[DFT (r2SCAN)] La2Pd4Ga3Al [P-4m2]: La 5d partial density of states at the Fermi level per eV per La atom = 0.97, La 4f partial density of states at the Fermi level per eV per La atom = 0.10, Pd 4d partial density of states at the Fermi level per eV per Pd atom = 0.26, Ga 4s partial density of states at the Fermi level per eV per Ga atom = 0.062, Ga 4p partial density of states at the Fermi level per eV per Ga atom = 0.76, Al 3p partial density of states at the Fermi level per eV per Al atom = 0.66
[DFT (r2SCAN)] Sc-Mg-Sn compound ScMgSn [#194]: Sc 3d partial density of states at the Fermi level per eV per Sc atom = 0.91, Sn 5s partial density of states at the Fermi level per eV per Sn atom = 0.007, Sn 5p partial density of states at the Fermi level per eV per Sn atom = 0.10
[r²SCAN+rVV10] Ba-Rh-Pt compound Ba8Rh3Pt [#166]: Ba 5d partial density of states at the Fermi level per eV per Ba atom = 0.67, Rh 4d partial density of states at the Fermi level per eV per Rh atom = 0.16, Pt 5d partial density of states at the Fermi level per eV per Pt atom = 0.052
[DFT (r2SCAN)] Mg-In compound Mg5In3 [#69]: In 5s partial density of states at the Fermi level per eV per In atom = 0.082, In 5p partial density of states at the Fermi level per eV per In atom = 0.47